Calculations on layered hexagonal AlN doped with 33.3 cat% Y, held flat (clamped to the wurtzite phase's (0001) plane at 0% biaxial strain, one quasi-random Al32Y16N48 cell) with HSE06 on r2SCAN+rVV10 geometries (remark: not checked against measurements) yield an energy referenced to the wurtzite film of 325.7 meV per formula unit.
Calculations on the reaction Se-Se + HBr → Se-Br + H-Se of one molecule with one Se-Se bond in glassy GeSe₂ (at one 2.35 Å bond picked as typical, with the attacked Se bonded to 1 Se and 1 Ge, and the leaving Se to 1 Se and 1 Ge at an angle of 91° to the bond, in the product) with r2SCAN+rVV10 (remark: a learned potential made the glass) yield a q_Bader(attacked Se) of -0.09 e, a q_Bader(leaving Se) of -0.13 e, a partial charge (Bader) on the molecule's Br of -0.31 e and a net atomic charge of the transferred H from Bader analysis of -0.02 e.
Calculations on the etch step (*O)2SiF2 + Cl2(g) → (*O)SiClF2 + *OCl (Cl2 breaking the Si-O back bond; once the site has reacted with 1 HF) on amorphous SiO2 with 4.1 F per nm² (at a site where one Si atom starts bonded to F at 1.56, F at 1.57, O at 1.60, O at 1.60 Å, 1.45 nm² cell) with ωB97M-V//r2SCAN+rVV10 (remark: r2SCAN+rVV10 missed its lab check on barriers; a lower path may exist; one patch of a glass that a learned potential made; one site of one small amorphous model; the surface is metastable, as it has a lower form) yield an activation energy from the adsorbed state of 3.61 eV, a relative energy of the transition state, with the separated reactants as zero of 3.31 eV, a reverse activation energy of 2.05 eV and a highest overall barrier between any state and a later state on the energy profile of 3.61 eV.
With RPBE, we obtain for a 2-atom Mg cluster on TiN(111), with a full layer of NH in the places of the next N (lowest form found, unreacted with the surface) (remark: the same calculation in r2SCAN+rVV10 missed its lab check; an idealized termination) a per-atom dissociation energy of the supported cluster into isolated adatoms of 0.08 eV, an E_(N−1) + E1 − EN (adsorbed clusters and isolated adatom) of 0.15 eV, a ΔE per atom relative to bulk metal of 0.37 eV and an Eb = (E_slab + n E_atom − E_cluster/slab)/n of 0.96 eV.
Calculations on adsorbed Si₂Cl₆ on CoSi(100) (mixed Co/Si termination, PF₃ precoverage 3.4 nm⁻²) (1.17 nm² cell) with RPBE//rev-vdW-DF2 (remark: the same calculation in rev-vdW-DF2 missed its lab check on clean surfaces) yield a ΔE_ads (negative for stable adsorption) of 1.14 eV.
Calculations on Ru_{Al} in wurtzite AlN (charge 0, spin 1/2, about C1 symmetry, nucleus: Ru with 4 N at 2.01 to 2.10 Å, part of the defect and with the most spin) with r2SCAN on HSE06 geometries (remark: transition-metal guests' couplings missed their lab check; the orbital term is left out, and may be large) yield a one third of the trace of the ¹⁰¹Ru hyperfine tensor of 61.9 MHz and a dipolar hyperfine coupling T of ruthenium-101 (A∥ = a_iso + 2T) of 22.5 MHz.
Calculations on the reactant complex of the gas-phase reaction Ru(C2H5)Cp(CO)2 + C6H5OH → Ru(OC6H5)Cp(CO)2 + C2H6 (singlet; second reactant: a molecular model of a phenolic hydroxyl; surface modeled: an oxidised carbon mask, or a resist) with ωB97X-D3(BJ) yield a hydrogen–carbon distance for the bond that the reaction forms of 3.14 Å and a H-C MBO (bond formed on reaction) of 0.00.
Calculations on the reaction Si-O + NH3 → Si-NH2 + H-O of one molecule with one Si-O bond in glassy CaMgSi₂O₆ (mean over 3 typical bonds) with PBE0-D3(BJ) on r2SCAN+rVV10 geometries (remark: the same calculation in r2SCAN+rVV10 missed its lab check on reaction energies; a learned potential made the glass; the search is unsure in glasses with a metal; at some sites it includes a lasting rearrangement of the glass) yield an E(product) − E(empty glass) − E(free molecule) of 1.08 eV.
With optB88-vdW//rev-vdW-DF2, we obtain for Si₃H₈* → SiH₃SiH₂SiH₂* + H*, Ni/Si-terminated NiSi(111), 1.3 iPr-amd nm⁻² precoverage (1.54 nm² cell, iPr-amd: N,N'-diisopropylacetamidinate) (remark: the same calculation in rev-vdW-DF2 missed its lab check on clean surfaces' barriers; an adsorbed state may be short-lived; only a state on top of the layer, and a chemisorbed one may have been missed; it may split as it lands; getting through the layer probably has a higher barrier) an activation barrier relative to the adsorbed reactant of 0.27 eV.
Calculations on an O atom (neighbours Ga at 1.83 Å (which has 4 O), Ga at 1.89 Å (4 O), Ga at 2.14 Å (5 O); 1.45 Å from the defect) at an O vacancy (charge +2; the missing O was bonded to 1 In and 2 Ga; nearest metals Ga at 1.7 Å, Ga at 2.3 Å, In at 2.5 Å, Ga at 3.0 Å and Ga at 3.2 Å) in a-In-Ga-O (cation ratio In:Ga = 1:5) (1 eV broadening, energy scale calibrated to ZnO's measured peak) with LAK with a full core hole on r2SCAN geometries (remark: such values missed their lab check; a learned potential made the glass) yield a rising-edge energy at 0.25 Mb in the O K-edge absorption spectrum of 532.02 eV, an O K-edge XAS centroid (528–548 eV) of 538.66 eV, an oxygen K-edge absorption peak energy (1st of 3 peaks) of 533.9 eV, an absorption peak position E_peak at the O K edge (peak 2 of 3) of 539.9 eV and an O K-edge absorption peak energy (3rd of 3 peaks) of 546.4 eV.
Calculations on Re on Y's site in YAl3N4 in Cm (an ordered alloy) with DD-RSH-CAM (remark: a charge may not be stable) yield a lowest stable defect charge state of -2 e.
With PBE0-D3(BJ)/SMD//B3LYP-D4, we obtain for aqueous-phase scission of the tin–oxygen bond in Sn(OH)₂F-OSn(OH)₃ (a molecular model for SnO₂) by the OH⁻ ion (3 further explicit waters, etchant at 1 mol/L, hydrolysis) (remark: this method missed its lab check; the metal has fewer neighbors than in many solids, so may react far more easily than its film; the metal may hold too few waters; ωB97M-V's barriers on metals are below measured ones; forms with a further bridge, which can be much lower, were left out) a Gibbs energy of activation at 25 °C taken as the largest increase from the reactants or any preceding minimum of 42.9 kJ mol⁻¹ and a log10 of the reaction rate per bond in 1/s from the Eyring equation at 25 °C with 1 M etchant of 5.3.
Calculations on an ordered monolayer of the carboxylic acid C12H24O2 (R-COOH → RCOO* + ½ H2, R = undecyl) on clean Ni(111) (5.5 molecules per nm², 2 per cell) with optB88-vdW on rev-vdW-DF2 geometries (remark: not checked against measurements) yield a reaction energy per molecule relative to the uncoated surface and gas-phase molecules (negative = favorable) of -2.18 eV.
With r2SCAN meta-GGA, we obtain for an In atom (bonded to 6 O; 3.32 Å from the defect) at an O vacancy holding one H (charge -1; as H on metal; the missing O was bonded to 3 In; nearest metals In at 1.7 Å, In at 1.9 Å, In at 2.2 Å, In at 3.3 Å and In at 3.7 Å) in a-In-Zn-O (cation ratio In:Zn = 2:1) (remark: not checked against measurements; a learned potential made the glass; it may ionize in a larger cell; metals trap two of the electrons, and in HSE06 such forms are almost never as stable as charge +1; without the cell's charged background, about 0.2 eV higher per unit of positive charge; with the core hole its sign may differ) an In 1s binding energy shift in the initial-state approximation, relative to the In mean in the pristine film of 0.01 eV and an initial-state contribution to the In 1s binding energy shift, referenced to the same atom with no defect present of -0.10 eV.
Calculations on an O atom (bonded to H and C; donating an H bond to F) of intact adsorbed acetic acid on fluorinated anatase TiO2(101), with 5.2 terminal F and 5.2 bridging F per nm² (coverage 0.86 per nm²) with HSE06 ΔSCF on r2SCAN+rVV10 geometries (remark: not checked against measurements) yield an O 1s core-electron binding energy shift (ΔCEBE) relative to the O with bonded neighbours H and C in AcOH vapour of 0.59 eV.
Calculations on randomly distributed Al vacancies in Ni₃Al in Pm3̄m (2.9 per 100 lattice sites, or 12% of the Al sites, begun with parallel moments, atoms at rest, averaged over directions, two spin channels in parallel) with LDA + Kubo-Greenwood on PBEsol geometries (remark: the extrapolation to zero broadening is over 20% unsure; may be somewhat high, as the method gives the perfect crystal a resistivity too; spin mixing could raise it; spin-orbit coupling, which is left out, would probably raise it; any ferromagnetism of this host is weak, and may not be real) yield a ρ_res of 19.9 μΩ-cm and a residual electrical resistivity normalized by defect concentration of 6.9 μΩ cm per % of sites.
Calculations on the second transition state in the aqueous cleavage of the Ge-O bond of Ge(OH)3-OGe(OH)3 (a cluster model of GeO2) by oxalic acid (3 further explicit waters, etchant at 1 mol/L, associative path; at this point: H transfer) with ωB97M-V/SMD//B3LYP-D4 yield a Ge-O WBO (bond to leaving group) of 0.70, an IAO charge on the central Ge atom of 1.74 e and an intrinsic atomic orbital (IAO) charge of the departing oxygen of -0.93 e.
With r2SCAN meta-GGA, we obtain for an α-In2Se3-type monolayer of AlGaSeTe2 (Te-Al-Se-Ga-Te from the bottom) (the polar form is the one with its fourfold metal below, in the reversed form with its fourfold metal above, on the polar form's lattice) (remark: not checked against measurements; the gap closes away from the polar form, so it's sensitive to the k-mesh; the polar form is unstable) an E − E_polar of -306.70 meV per 5-atom cell.
With HSE06 ΔSCF on r2SCAN geometries, we obtain for the Va_{O}–Ca_{Al} pair in corundum (Al₂O₃) (charge +1, atom: O with 3 Al at 1.82 to 1.90 Å and 1 Ca at 2.49 Å, 2.5 Å from the defect) (remark: such values missed their lab check) an O 1s binding energy shift with respect to the pristine bulk of -0.49 eV.
With PBE0-D3(BJ)/SMD//B3LYP-D4, we obtain for the aqueous cleavage of the Si-O bond of Si(OSiH3)2(O⁻)-OSiH3 (a cluster model of SiO2 in an alkali) by water (helped by H3PO4) (3 further explicit waters, etchant at 1 mol/L, associative path) (remark: this method missed its lab check) a ΔG(separated reactants → reactant complex) at 25 °C of -50.6 kJ mol⁻¹, a Gibbs free energy of the first intermediate (adduct) relative to the separated reactants at 25 °C of 1.3 kJ mol⁻¹, a ΔG(separated reactants → TS2) at 25 °C (H transfer) of 0.5 kJ mol⁻¹, a Gibbs free energy change from the separated reactants to the second intermediate, an adduct, at 25 °C of -4.5 kJ mol⁻¹, a Gibbs free energy of the third intermediate (adduct) relative to the separated reactants at 25 °C of -1.9 kJ mol⁻¹ and a ΔG‡ of TS4 (Si–O bond scission) measured from the separated reactants at 25 °C of 5.7 kJ mol⁻¹.
With PBEsol on r2SCAN geometries, we obtain for Pt diffusion via vacancies in AuAl₂ in Fm3̄m (starting from Pt on Al's site and a vacancy of Al, whose lowest pair has Pt moved to Au's site) (remark: not checked against measurements; the host rearranges differently round the pair and the lone vacancy) a vacancy–solute binding energy, positive for attraction of 0.75 eV.
Calculations on interstitial F in amorphous Ga-Zn-O with an Ga/Zn atomic ratio of 1/1 (at a site where it rests at charge -1 as a fluoride ion, with F bonded to Ga at 1.88 Å, Zn at 2.14 Å, Fermi level at the conduction band minimum, against ½F2) with HISS (remark: a learned potential made the glass; not checked against measurements; one site in one model) yield a charged-state formation energy (q = -1) of -4.18 eV.
Calculations on Pt on Zr's site in monoclinic ZrO2 in P21/c (net spin 2 μB at charge +2 and 1 μB at charge +1) with r2SCAN meta-GGA (remark: the same atoms are lower as another defect; one charge would lose its carrier to a band; such values missed their lab check) yield an effective vibrational quantum ħΩ at charge +2 along the generalized coordinate Q between charge states +2 and +1 of 31 meV, a reorganization energy in charge state +1, from the optimized geometry of charge state +2 of 0.53 eV, a mean number of phonons emitted (Huang–Rhys factor) on relaxing in charge state +1 from the charge +2 geometry of 10, an effective vibrational quantum ħΩ at charge +1 along the generalized coordinate Q between charge states +2 and +1 of 38 meV and an emission FWHM at 0 K for electron capture in charge state +2 of 0.44 eV.
Calculations on an O atom (bonded to 1 In and 2 Ga at 1.82 to 2.14 Å) in amorphous In-Ga-Zn oxide (In:Ga:Zn = 1:4:1) (defect-free, quenched sample 3) with r2SCAN with semicore states (remark: such values missed their lab check; a learned potential made the glass) yield a ¹⁷O quadrupole coupling C_Q (eQV_zz/h) of 5.46 MHz.